Calculated properties

Crystal & Case & Method & Bader charge of the reacting Cu atom at the transition state [e] & Bader charge of the reacting Mo atom at the transition state [e] & Bader charge of the reacting N atom at the transition state [e] \\
\hline
bare Cu(111) & reaction Mo(NtBu)2(NMe2)2 → Mo(NtBu)2(NMe2)* + NMe2* (Mo(NtBu)2(NMe2)2 = bis(tert-butylimido)bis(dimethylamido)molybdenum), 1.48 nm² cell & r²SCAN+rVV10 & 0.22 & 1.88 & -1.06 \\